Compound & System & Theory & Remark & Total electron-impact ionization cross section at 70 eV [Å²] & Total electron-impact ionization cross section at 100 eV [Å²] & Total electron-impact ionization cross section at 200 eV [Å²] & Total electron-impact ionization cross section at 500 eV [Å²] & Total electron-impact ionization cross section at 1000 eV [Å²] \\
\hline
gaseous SbI3 & name: antimony triiodide & binary-encounter-Bethe (BEB) theory on Hartree-Fock orbitals with an ωB97M-V threshold & not checked against measurements & 19.4 & 17.5 & 12.6 & 6.81 & 3.99 \\
gaseous BCl2(NMe2) & name: dichloro(dimethylamino)borane & binary-encounter-Bethe (BEB) theory on Hartree-Fock orbitals with an ωB97M-V threshold & not checked against measurements & 14.9 & 14.6 & 11.5 & 6.72 & 4.06 \\
gaseous RuH2 & name: ruthenium dihydride & binary-encounter-Bethe (BEB) theory on Hartree-Fock orbitals with an ωB97M-V threshold & not checked against measurements; Hartree-Fock's electronic state may differ from DFT's & 7.13 & 6.85 & 5.44 & 3.23 & 1.97 \\
gaseous Zr(GeH3)Cl3 & name: trichloro(germyl)zirconium & binary-encounter-Bethe (BEB) theory on Hartree-Fock orbitals with an ωB97M-V threshold & not checked against measurements; Hartree-Fock's electronic state may differ from DFT's & 17.1 & 16.3 & 12.5 & 7.16 & 4.29 \\
gaseous Mo(tBu)Cl5 & name: (tert-butyl)pentachloromolybdenum & binary-encounter-Bethe (BEB) theory on Hartree-Fock orbitals with an ωB97M-V threshold & not checked against measurements; Hartree-Fock's electronic state may differ from DFT's & 29.3 & 28.5 & 22.4 & 13.1 & 7.89 \\
gaseous SnMe(NH2) & name: amido(methyl)tin & binary-encounter-Bethe (BEB) theory on Hartree-Fock orbitals with an ωB97M-V threshold & not checked against measurements & 10.0 & 9.43 & 7.16 & 4.06 & 2.43 \\
gaseous Rh(C2H4)(CO) & name: carbonyl(ethylene)rhodium & binary-encounter-Bethe (BEB) theory on Hartree-Fock orbitals with an ωB97M-V threshold & not checked against measurements; Hartree-Fock's electronic state may differ from DFT's & 13.5 & 13.3 & 11.0 & 6.67 & 4.10 \\
gaseous Ir(CO)(NO) & name: carbonyl(nitrosyl)iridium & binary-encounter-Bethe (BEB) theory on Hartree-Fock orbitals with an ωB97M-V threshold & not checked against measurements; its ionization threshold is unsure; Hartree-Fock's electronic state may differ from DFT's & 11.3 & 11.3 & 9.47 & 5.84 & 3.61 \\
gaseous InMe2Cl & name: chlorodimethylindium & binary-encounter-Bethe (BEB) theory on Hartree-Fock orbitals with an ωB97M-V threshold & not checked against measurements & 13.1 & 12.7 & 10.1 & 6.05 & 3.70 \\
gaseous InHF & name: fluorohydridoindium & binary-encounter-Bethe (BEB) theory on Hartree-Fock orbitals with an ωB97M-V threshold & not checked against measurements & 5.18 & 5.28 & 4.61 & 3.00 & 1.91 \\
gaseous ZnEtPh & name: ethyl(phenyl)zinc & binary-encounter-Bethe (BEB) theory on Hartree-Fock orbitals with an ωB97M-V threshold & not checked against measurements & 21.0 & 20.5 & 16.5 & 9.97 & 6.16 \\
gaseous Bi(OtBu)3 & name: tris(tert-butoxo)bismuth & binary-encounter-Bethe (BEB) theory on Hartree-Fock orbitals with an ωB97M-V threshold & not checked against measurements & 39.2 & 38.6 & 31.1 & 18.4 & 11.2 \\